First-principles data

- ZnGaInO4 in P2/m, In vacancy adjacent to an Al-for-Zn substitution, ordered alloy structure: r²SCAN (remark: Al_Zn–v_In can rearrange into a lower defect) transition level above valence band (-1/-2) 0.45 eV
- orthorhombic MgSiN2, Si-on-N antisite, 4a position with (x, y, z) = (0.11, 0.16, 0.42): r²SCAN with HSE06 band edges (remark: further charges may be stable) transition level above valence band (0/-1) 2.96 eV, transition level below conduction band (0/-1) 2.58 eV
- Mo4Nd2TlLiO16 in C2/c, Nd vacancy: r²SCAN with HSE06 band edges (remark: further charges may be stable; 4f levels left out) transition level above valence band (-2/-3) 1.66 eV, transition level below conduction band (-2/-3) 2.15 eV
- Cu3P4S3Br3 in Pnma, Te-for-Br substitution, Wyckoff 8d, x = 0.2, y = 0.05, z = 0.84: r²SCAN with HSE06 band edges transition level above valence band (+1/0) 0.39 eV, transition level below conduction band (+1/0) 2.32 eV, transition level above valence band (0/-1) 1.41 eV, transition level below conduction band (0/-1) 1.30 eV
- cassiterite (SnO2), Na-for-Sn substitution: DD-RSH-CAM transition level above valence band (-1/-2) 2.89 eV, transition level below conduction band (-1/-2) 1.25 eV, transition level above valence band (-2/-3) 3.10 eV, transition level below conduction band (-2/-3) 1.05 eV
- diamond-cubic Ge in Fd-3m, Si substitutional adjacent to a S substitutional: HSE transition level above valence band (+2/+1) 0.23 eV, transition level below conduction band (+2/+1) 0.52 eV, transition level above valence band (+1/0) 0.42 eV, transition level below conduction band (+1/0) 0.33 eV
- wurtzite AlSb in P63mc, Al vacancy: r²SCAN+rVV10 with HSE06 band edges transition level above valence band (-1/-2) 0.45 eV, transition level below conduction band (-1/-2) 1.19 eV, transition level above valence band (-2/-3) 1.04 eV, transition level below conduction band (-2/-3) 0.60 eV
- ordered Ga0.25Al0.75N in P-43m, Ga vacancy: HSE transition level above valence band (-2/-3) 3.23 eV, transition level below conduction band (-2/-3) 1.40 eV